At the r2SCAN+rVV10 level, the reaction Ru(EtCp)* + H2 → RuH* + EtCpH on amorphous WO3 with 4.1 OH per nm² (a model of tungsten's native oxide), carrying the product of O-H* + Ru(EtCp)2 → O-Ru(EtCp)* + EtCpH (cell footprint 1.46 nm²) (remark: one patch of a glass that a learned potential made; the reference surface relaxed to a lower form) shows a final-state (FS) bond length of the new Ru–H bond of 1.58 angstrom.